DFT results

Calculations on Sn on the Si site (next to 4 Si and 4 Zr) in C49 ZrSi2 (under +1.2% of biaxial strain in the (001) plane, 1 in 20) with PET-OMAD-S (machine-learned potential) yield a substitution energy of 0.50 eV.
Calculations on I on the S site (next to 3 Ta) in hexagonal TaMoS4 in P-6m2 (1 in 16) with PBE+D3(BJ) yield a substitution energy of 0.60 eV.
With DFT (LDA), we obtain for Al on the Sn site in vacancy-ordered double perovskite Cs2SnCl6 (1 in 4) a substitution energy of -0.40 eV.
With PBE+D3(BJ), we obtain for P substituting for Se (site 4 of 4) in Mo4S3Se4Te in Pm (1 in 8) a substitution energy of 1.16 eV.
With SevenNet-l3i5 (machine-learned potential), we obtain for Cl substituting for O (4-fold site) in Ba2SrSn3O9 in P-3m1 (1 in 18) a substitution energy of 2.31 eV.
With MACE-MPA-0 (machine-learned potential), we obtain for In substituting for Sn in CdSnAs2 in R-3m (1 in 7) a substitution energy of 0.09 eV.
Calculations on Si on the C site in trigonal Y2CH2 in P-3m1 (1 in 6) with DFT-PBE (remark: doubtful: it includes the strain energy of another functional's geometry) yield a substitution energy of 0.77 eV.
With DFT-PBEsol, we obtain for Ga on the Ge site in rhombohedral ordered Ge0.125Si0.875 in R3m (under +1% of biaxial strain in the (0001) plane ({111} on the underlying cubic axes), 1 in 4) (remark: doubtful: it includes the strain energy of another functional's geometry) a substitution energy of 0.56 eV.